First-principles data

* Sr3Si2O7 (space group #139): DFT-r2SCAN energy of formation -3.0 eV/atom
* rhombohedral perovskite cesium germanium bromide: DD-RSH-CAM with spin-orbit coupling calculated excess of the least direct gap over the band gap by DD-RSH-CAM 0.00 eV
* KCrF3 (space group I4/mcm): r2SCAN+U density 3.35 g/cm³, energy above competing phases 42 meV/atom
* NbMn2N2H (space group #194): DFT-PBE largest atomic moment 1.94 μB, magnetisation 0.00 T, size of the spin polarisation at Fermi level 0.0 %, lead of parallel spins over the best other order -13 meV per magnetic atom
* Mn3CoTlO8 (space group #166): r2SCAN+rVV10 energy of formation -1.8 eV/atom
* ReMnBa2O6 (space group #166): r2SCAN+U calculated band gap 0.0 eV
* Au2CsAs (space group #62): DFT-HSE06 calculated least direct gap 2.12 eV
* Pb3O4 (red lead) (space group #58): DFT-HSE06 calculated band gap 2.5 eV; vs expt.: Pb3O4 (P42/mbc): band gap 2.1 eV (diffuse reflectance spectroscopy)
* ReCu3Ba4O12 (space group #166): DFT-PBEsol calculated band gap 0.1 eV
* antifluorite potassium polonide: r2SCAN+rVV10 density 3.34 g/cm³, energy above competing phases 5 meV/atom, cohesive energy 2.49 eV/atom
* H4POI (space group #8): r2SCAN+D4 energy of formation -0.4 eV/atom
* NbGdB4 (space group #191): DFT-r2SCAN energy of formation -0.8 eV/atom
* Ca5Ti5Ge2F38 (space group P-1): r2SCAN+U volume 16 Å³/atom
* RhCdH (space group P4/mmm): DFT-r2SCAN shear modulus 51 GPa, Young's modulus 136 GPa
* Cr2Cs7F11 (space group #139): r2SCAN+U largest atomic moment 3.13 μB, magnetisation 0.00 T, lead of parallel spins over the best other order -5.4 meV per magnetic atom
* CsC2N3 (space group P1): DFT-PBEsol net moment 0.0 μB/atom